1. tetragonal AgZn2AlSe4 (space group I-42m, No. 121): r²SCAN mh* (harmonic average over directions) 0.399 m₀
2. triclinic MgCdGe2P3As (space group P1, No. 1), +4.5% strain applied along the [010] axis: r²SCAN+D3(BJ)-ATM ⟨ε∞⟩ 10.20, zero-frequency electronic refractive index (directional average) 3.193
3. cubic MnPd2Cu (space group Fm-3m, No. 225): HSE06 formation enthalpy -0.52 eV/atom
4. rhombohedral In2SnSb (space group R3m, No. 160): PBEsol calculated band gap 0.00 eV
5. trigonal MoNi2P2 (space group P-3m1, No. 164): PBEsol calculated band gap 0.00 eV
6. cubic YZrPtPd (space group F-43m, No. 216): optB86b-vdW volume 19.6 A^3/atom
7. orthorhombic Li4CuNCl2 (space group Immm, No. 71): HSE06 volume 15.6 A^3/atom
8. orthorhombic Y2ScInN4 (space group Cmmm, No. 65), -2% strain applied along the [010] axis: PBEsol (remark: without LO-TO splitting) highest phonon wavenumber at q = 0 (without LO–TO splitting) 633 cm⁻¹
9. trigonal Y2Tl2SSe3 (space group P3m1, No. 156): HSE06+BSE refractive index at λ = 589 nm from the Bethe–Salpeter equation 3.209
10. monoclinic Pb2Sn3HgTe6 (space group Cm, No. 8): SevenNet-l3i5 (machine-learned potential) formation enthalpy -0.29 eV/atom
11. orthorhombic ErCoZn (space group Imma, No. 74): PBEsol formation enthalpy -0.24 eV/atom
12. tetragonal BeMgSn2As4 (space group I-42m, No. 121): SCAN formation enthalpy -0.28 eV/atom